According to r2SCAN+rVV10, CuYCaBaTeSe3 in Cmc21 has a shear modulus of 30 GPa and a Young's modulus of 76 GPa.